DFT results

slab model of the orthorhombic Pca21 ZrO₂ (001) surface (free-standing, 6 cation layers), polar axis c, with 2 × (OH⁻ added on the positive face and H⁺ added on the negative face) per 27 Å² cell, faces named by its polarization as cut by r²SCAN+rVV10 (remark: not checked against measurements; the film left that phase as it relaxed, and what it became depends on the search; rough, as the bare film leaves this phase) -> total-energy change per pair of compensating surface charges, relative to the bare film, with H₂O consumed (negative if favored) -2.400 eV
slab model of the orthorhombic Pca21 HfO₂ (001) surface (free-standing, 6 cation layers), P ∥ c, 1 H₂O(ads) per face and 1 H⁺ transferred (+ face → − face) per 26 Å² cell by r²SCAN+rVV10 (remark: not checked against measurements; rough, as the bare film leaves this phase) -> reaction energy per cell of the bare film taking up H₂O (negative when exothermic) -3.199 eV
free-standing (112) slab of tetragonal (P42/nmc) Hf₀.₅Zr₀.₅O₂ with 8 cation layers, Miller indices referred to a 3.6 × 3.6 × 5.2 Å cell, alternating Hf and Zr planes, 3 H₂O adsorbed per 37 Å² cell on each surface by PBEsol on r²SCAN+rVV10 geometries (remark: the same calculation in r2SCAN+rVV10 missed its lab check; it may have no barrier to the lower form; rough, as the bare film leaves this phase; only metastable) -> E_ads per H₂O on the clean slab (negative if exothermic) -1.331 eV